DFT results

formula  space group  functional  remark  result  experiment
CuTiO3  P1  r2SCAN+U  -  largest atomic moment 0.69 μB; magnetisation 0.00 T; lead of parallel spins over the best other order -2 meV per magnetic atom  -
Nb2VS4  Pmma  r2SCAN+rVV10  -  largest atomic moment 2.34 μB; magnetisation 0.00 T; lead of parallel spins over the best other order -79 meV per magnetic atom  -
PdCrSe3  P21/m  r2SCAN+rVV10  -  largest atomic moment 3.19 μB; magnetisation 0.00 T; size of the spin polarisation at Fermi level 0.00 %; lead of parallel spins over the best other order -9 meV per magnetic atom  -
Cu2Ni2O5  C2/m  r2SCAN+U  -  largest atomic moment 1.58 μB; magnetisation 0.13 T; size of the spin polarisation at Fermi level 100 %  -
In2RuO5  P-3c1  DFT-r2SCAN  the magnetic order is undecided  largest atomic moment 1.17 μB; magnetisation 0.25 T; size of the spin polarisation at Fermi level 100 %; lead of parallel spins over the best other order 0.0 meV per magnetic atom  -
AlVBO4  Imma  DFT-r2SCAN  -  largest atomic moment 1.83 μB; magnetisation 0.00 T; lead of parallel spins over the best other order -341 meV per magnetic atom  -
FeRhAl2  I4/mmm  DFT-r2SCAN  -  largest atomic moment 2.15 μB; magnetisation 0.00 T; size of the spin polarisation at Fermi level 0.00 %  -
Zr3CoZn  P4/mmm  DFT-r2SCAN  the magnetic order is undecided  largest atomic moment 1.58 μB; magnetisation 0.00 T; size of the spin polarisation at Fermi level 0.00 %; lead of parallel spins over the best other order -1 meV per magnetic atom  -
FeNi3Ge4  Pm  DFT-PBEsol  the magnetic order is undecided  largest atomic moment 0.84 μB; magnetisation 0.00 T; size of the spin polarisation at Fermi level 0.00 %; lead of parallel spins over the best other order -1 meV per magnetic atom  -
LaNiInRuO6  P21  r2SCAN+U  -  largest atomic moment 1.65 μB; magnetisation 0.00 T; lead of parallel spins over the best other order -38 meV per magnetic atom  -
Ti2V10Ga3Sb  Pmmm  DFT-r2SCAN  -  largest atomic moment 1.43 μB; magnetisation 0.00 T; size of the spin polarisation at Fermi level 0.00 %  -
Pt3AgO  Pm  DFT-r2SCAN  the magnetic order is undecided  largest atomic moment 0.43 μB; magnetisation 0.08 T; size of the spin polarisation at Fermi level 9 %; lead of parallel spins over the best other order 0.0 meV per magnetic atom  -
La2ZnNiS6  Pc  r2SCAN+rVV10  -  largest atomic moment 0.70 μB; magnetisation 0.00 T; size of the spin polarisation at Fermi level 0.00 %  -
VOI  Pmmn  r2SCAN+rVV10  -  largest atomic moment 1.50 μB; magnetisation 0.00 T; lead of parallel spins over the best other order -14 meV per magnetic atom  -
CaMnBeP2  P-3m1  DFT-r2SCAN  -  largest atomic moment 3.66 μB; magnetisation 0.00 T; lead of parallel spins over the best other order -409 meV per magnetic atom  -
Mn2SiO4  I-42d  r2SCAN+U  -  largest atomic moment 4.09 μB; magnetisation 0.00 T; lead of parallel spins over the best other order -48 meV per magnetic atom  Mn2SiO4 (tephroite, Pnma): ordered moment = 2.56 μB (single crystal, for Mn, 20 K, M1 site, antiferromagnetic component, in applied magnetic field, polarized neutron diffraction)
Sc2GaTiO5  P63/mmc  r2SCAN+U  the magnetic order is undecided  largest atomic moment 0.49 μB; magnetisation 0.08 T; size of the spin polarisation at Fermi level 70 %; lead of parallel spins over the best other order 0.0 meV per magnetic atom  -
TiIrO4  P-3m1  DFT-r2SCAN  the magnetic order is undecided  largest atomic moment 0.08 μB; magnetisation 0.03 T; size of the spin polarisation at Fermi level 1 %; lead of parallel spins over the best other order 0.0 meV per magnetic atom  -
V2MoO6  P21/c  r2SCAN+U  -  largest atomic moment 1.03 μB; magnetisation 0.50 T; lead of parallel spins over the best other order 11 meV per magnetic atom  -
Li4Mn(PO4)P  P-421m  DFT-HSE06  -  largest atomic moment 4.22 μB; magnetisation 0.00 T; lead of parallel spins over the best other order -333 meV per magnetic atom  -
Co3O2(TeO3)  P-1  r2SCAN+U+rVV10  -  largest atomic moment 2.59 μB; magnetisation 0.08 T; lead of parallel spins over the best other order -47 meV per magnetic atom  -
ZnMnCrTe3  I4mm  r2SCAN+rVV10  -  largest atomic moment 4.42 μB; magnetisation 0.00 T; size of the spin polarisation at Fermi level 0.00 %; lead of parallel spins over the best other order -7 meV per magnetic atom  -
Cu3SnO5  P1  r2SCAN+rVV10  -  largest atomic moment 0.60 μB; magnetisation 0.00 T; lead of parallel spins over the best other order -70 meV per magnetic atom  -
LaVF7  C2/c  r2SCAN+U+rVV10  the magnetic order is undecided  largest atomic moment 0.77 μB; magnetisation 0.10 T; lead of parallel spins over the best other order 0.0 meV per magnetic atom  -